Calculated properties

When La2Pt2O7 [Fd-3m] is calculated with r²SCAN, the mean atomic volume is 13.3 Å³/atom. When GaZrNbO6 [P42nm] is calculated with r²SCAN, the mean atomic volume is 11.5 Å³/atom. We ran r2SCAN+rVV10 on Mg2 Te3 Zn1 [Cc, monoclinic] and found that its mean atomic volume is 31.6 Å³/atom. When Lu2 Pb1 S4 [Pnma, orthorhombic] is calculated with r²SCAN, the mean atomic volume is 23.5 Å³/atom. When Si1 Ta1 [Immm, orthorhombic] is calculated with r²SCAN, the mean atomic volume is 16.4 Å³/atom. When FeSi-type RuGe is calculated with r²SCAN, the mean atomic volume is 14.3 Å³/atom. We ran r²SCAN on Mg1 Ru2 W1 [Fm-3m, cubic] and found that its mean atomic volume is 14.5 Å³/atom. We ran r²SCAN on B3 Ga1 O9 Sr3 [R-3, rhombohedral] and found that its mean atomic volume is 11.6 Å³/atom. When HfSn2O6 [P42/mnm] is calculated with r²SCAN, the mean atomic volume is 12.3 Å³/atom. We ran r²SCAN on K1 Mo3 Se3 [P6₃/m, hexagonal] and found that its mean atomic volume is 23.4 Å³/atom. We ran r²SCAN on NbNi15Sb4 [P4/mmm] and found that its mean atomic volume is 12.5 Å³/atom. We ran GGA-PBEsol on La3RuIn [P63/mmc] and found that its mean atomic volume is 28.6 Å³/atom. We ran r²SCAN on Co1 Fe3 Ga1 [R-3m, rhombohedral] and found that its mean atomic volume is 11.8 Å³/atom. When NbS3-I [P-1] is calculated with r2SCAN+rVV10, the mean atomic volume is 19.2 Å³/atom. When Sc2ZrN3 [Immm] is calculated with r²SCAN, the mean atomic volume is 11.6 Å³/atom. When Ba2Sc2O5 [Pbam] is calculated with r²SCAN, the mean atomic volume is 15.6 Å³/atom.